β-Si3N4(0001) surface with 6.0 NH2 and 6.0 NH groups per nm², O atom (bonded to N of the surface; accepting 2 H bonds from N) of adsorbed atomic O, coverage 0.67 per nm² / r2SCAN+rVV10 (remark: at best metastable, as a reacted form is lower) / bond length O-N (to the surface) 1.40 Å / shortest hydrogen-bond length from H to its acceptor (accepted from N) 1.72 Å / height above the adsorbate-free surface's top heavy atom 0.3 Å